r²SCAN+rVV10 run on Cl-terminated Si(001)-(2×1) under −1.5% in-plane strain, reaction GeH4(g) + Cl* → H* + GeH3Cl(g) (exchange with a surface group; the two bonds swap partners) at a surface Si atom, 2.29 nm² cell (remark: not checked against measurements; includes a rearrangement after desorption) finished: E_des of the gaseous product = -0.12 eV
rev-vdW-DF2//r²SCAN+rVV10 run on Ta(110) with 0.8 Cl per nm² on its terrace, etch step *TaCl3 + *Cl → TaCl4(g) (the Ta is an adatom, and takes Cl from the terrace), 1.23 nm² cell (remark: not checked against measurements; its electronic state is in doubt; the open-shell product is less sure) finished: desorption energy (E_des) of the gas-phase product = 4.48 eV
rev-vdW-DF2//r²SCAN+rVV10 run on hydroxylated α-cristobalite SiO2(101) (4.9 OH/nm², single silanols), etch step (*CH2)(*O)2SiF + HF(g) + NH3(g) → (*CH2)(*O)SiF2 + *OH + NH3(g) (HF breaking the Si-O back bond, with NH3 as the proton's relay; CH2 in place of one of the site's O neighbours), 1.63 nm² cell (remark: not checked against measurements; a better way to the gas may need less) finished: desorption energy of the gas-phase product = 0.62 eV
ωB97M-V//r²SCAN+rVV10 run on Cl-covered Si(001)-2×1, reaction PH3(g) + Cl* → PH2* + HCl(g) (exchange with a surface group; the two bonds swap partners) at a surface Ge atom next to Ge, 2.36 nm² cell (remark: not checked against measurements; includes a rearrangement after desorption) finished: E_des of the gaseous product = -0.25 eV
r²SCAN+rVV10 run on clean (10-10) surface of AlN, etch step *NH2 + *NH → *N + NH3(g) (NH3 forming from NH2 and a neighbouring NH; once the site has reacted with 3 HCl), 0.93 nm² cell (remark: not checked against measurements; a better way to the gas may need less) finished: desorption energy (E_des) of the gas-phase product = 1.65 eV
RPBE//r²SCAN+rVV10 run on β-Si3N4(0001) with 6.0 NH2 and 6.0 NH per nm², reaction N-H* + SiMe3(NEt2) → N-SiMe3* + HNEt2 (first ligand exchange), 1.50 nm² cell (remark: not checked against measurements; includes a rearrangement after desorption; the by-product is still bonded) finished: E_des of the gaseous product = -2.86 eV
rev-vdW-DF2//r²SCAN+rVV10 run on hydroxylated α-Al2O3 substrate, (0001) face, bridging OH site density 15.3 nm⁻², reaction O-H* + CoCp2 → O-Co(C5H5)* + CpH (first ligand exchange), 1.37 nm² cell (remark: not checked against measurements; includes a rearrangement after desorption; its electronic state is in doubt) finished: E_des of the gaseous product = -0.28 eV
rev-vdW-DF2//r²SCAN+rVV10 run on Mo(110) with 3.6 Cl/nm² on the terrace, etch step *MoCl3 + *Cl → MoCl4(g) (the Mo is an adatom, and takes Cl from the terrace), 1.12 nm² cell (remark: not checked against measurements; a structure isn't fully relaxed; its electronic state is in doubt; the open-shell product is less sure) finished: desorption energy (E_des) of the gas-phase product = 5.52 eV